{"formula": "AgCuAl", "sg": "P-3m1, trigonal", "xc": "r²SCAN-L", "average volume per atom [A^3/atom]": 14.6}
{"formula": "Ca2AuAg", "sg": "P4/mmm, tetragonal", "xc": "DFT (r2SCAN)", "c13 [GPa]": 37.75, "c33 [GPa]": 69.35, "c44 [GPa]": 22.00, "νH": 0.322, "polycrystalline longitudinal sound velocity [km s⁻¹]": 3.353, "transverse elastic wave velocity in the polycrystal [km s⁻¹]": 1.720}
{"formula": "ordered ScSb0.5As0.5", "sg": "R-3m, rhombohedral", "xc": "LAK", "remark": "doubtful: it includes the strain energy of another functional's geometry", "ΔHf [eV/atom]": -1.14}
{"formula": "SrNi2As2", "sg": "I4/mmm, tetragonal", "xc": "MACE-MPA-0 (machine-learned potential)", "remark": "without LO-TO splitting", "ω_max(Γ) [cm^-1]": 193}
{"formula": "HfNb2N", "sg": "P4/nmm, tetragonal", "xc": "WC", "remark": "doubtful: the average over energy may be far from the value at the Fermi level itself, and can even change the other way", "density of states within about 0.2 eV of the Fermi energy [states/eV per atom]": 0.807}
{"formula": "Li2Ni4AsP3", "sg": "Amm2, orthorhombic", "xc": "DFT (r2SCAN)", "density of states within about 0.4 eV of the Fermi energy [states/eV per atom]": 0.510, "G_VRH [GPa]": 37.59, "Hill-averaged Young's modulus [GPa]": 102.1, "Γ-point frequency of the computational cell's topmost phonon branch [cm^-1]": 457.7, "LiNi2P2–LiNi2As2 mixing energy (I4/mmm endmembers as reference) [meV/atom]": 8.775, "νH": 0.358}
{"formula": "ordered AlAs0.5Sb0.5", "sg": "P3m1, trigonal", "case": "at a pressure of 1.5 GPa", "xc": "DFT-PBEsol", "average volume per atom [A^3/atom]": 25.3}
{"formula": "CuRh3Al4", "sg": "Pmmm", "xc": "DFT (r2SCAN)", "calculated Eg [eV]": 0.00}
{"formula": "AuGeSb", "sg": "P3m1", "xc": "DFT (r2SCAN)", "calculated Eg [eV]": 0.00}
{"formula": "V6TaMo", "sg": "P4/mmm, tetragonal", "xc": "DFT-PBEsol", "remark": "without LO-TO splitting", "ω_max(Γ) [cm^-1]": 272}
{"formula": "LaTiPt2Al", "sg": "I-4m2", "case": "on the lattice of SrTiPt2Al", "xc": "DFT-PBEsol", "c-axis resistivity–mean free path product [10⁻¹⁶ Ω m²]": 44.74}
{"formula": "Si2S3O", "sg": "C2", "xc": "DFT (r2SCAN)", "transverse elastic wave velocity in the polycrystal [km s⁻¹]": 3.407, "θD from elastic constants [K]": 408.0}